First-principles data

crystal & symmetry & system & functional & result \\
\hline
monoclinic SeTe$_{2}$Zr & P2$_{1}$/m, no. 11 & - & DFT-LDA & density of states within about 0.4 eV of the Fermi level 0.237 states/eV per atom \\
SnSiO4 & Cmmm & +2% biaxial strain in the (010) plane & WC & volume 10.5 Å³ per atom \\